Computed values

At the DFT-r2SCAN level, KLiZnO2 (C2/m) shows a net spin moment of 0.0 Bohr magnetons per atom.
According to DFT-HSE06, NiSnB2O6 (R-3) (remark: the magnetic order is undecided) has a net spin moment of 0.0 Bohr magnetons per atom.
According to DFT-r2SCAN, Sc16Ge15NbO56 (R-3m) (remark: the magnetic order is undecided) has a net spin moment of 0.0 Bohr magnetons per atom.
At the DFT-r2SCAN level, Ga5PtU (P4/mmm) shows a net spin moment of 0.0 Bohr magnetons per atom.
At the r2SCANh level, ZnHg2Se3 (Cc) shows a net spin moment of 0.0 Bohr magnetons per atom.
According to DFT-r2SCAN, CuNiPdO4 (Imma) has a net spin moment of 0.1 Bohr magnetons per atom.
At the DFT-HSE06 level, ZrBaO3 (I4/mcm) shows a net spin moment of 0.0 Bohr magnetons per atom.
At the DFT-r2SCAN level, Sn3PdEr3 (C2/m) (remark: 4f moments left out) shows a net spin moment of 0.0 Bohr magnetons per atom.
According to DFT-r2SCAN, HgCd7Zn8Se8S8 (P1) has a net spin moment of 0.0 Bohr magnetons per atom.
At the r2SCAN+rVV10 level, CsCl-type CuSc shows a net spin moment of 0.0 Bohr magnetons per atom.
According to DFT-r2SCAN, Ir3Al (Imm2) has a net spin moment of 0.0 Bohr magnetons per atom.
According to r2SCAN+rVV10, La5Ge3N (P6_3/mcm) has a net spin moment of 0.0 Bohr magnetons per atom.
According to DFT-r2SCAN, Zn3YP3 (P6_3/mmc) has a net spin moment of 0.0 Bohr magnetons per atom.
At the DFT-r2SCAN level, Bi2SnSr2 (Immm) shows a net spin moment of 0.0 Bohr magnetons per atom.
According to DFT-r2SCAN, RuTh3 (Cmcm) has a net spin moment of 0.0 Bohr magnetons per atom.
According to r2SCAN+rVV10, Al2Lu6C (Fm-3m) has a net spin moment of 0.0 Bohr magnetons per atom.
According to r2SCAN+U, Rb2Ti2O5 (C2/m) has a net spin moment of 0.0 Bohr magnetons per atom.
In the lab, Cu0.3Ni0.7 (alloy) shows a saturation moment per atom of 0.17 μB (150 K, 23.4 nm thick film, at 4.5 kOe, polarized neutron reflectometry). At the DFT-PBEsol level, Cu3Ni7 (R-3m) (remark: the magnetic order is undecided) shows a net spin moment of 0.0 Bohr magnetons per atom.
At the r2SCAN+rVV10 level, In8Te12S3 (C2/c) shows a net spin moment of 0.0 Bohr magnetons per atom.
At the r2SCAN+rVV10 level, Sc2PtSn (Fm-3m) shows a net spin moment of 0.0 Bohr magnetons per atom.
At the DFT-r2SCAN level, ReP4 (P-1) shows a net spin moment of 0.0 Bohr magnetons per atom.
At the DFT-r2SCAN level, chalcopyrite InCuTe2 shows a net spin moment of 0.0 Bohr magnetons per atom.
According to DFT-r2SCAN, FeMnCaGe2 (I-4m2) has a net spin moment of 0.0 Bohr magnetons per atom.
At the r2SCAN+U level, MnNi12Ca7O32 (Cm) (remark: the magnetic order is undecided) shows a net spin moment of 0.1 Bohr magnetons per atom.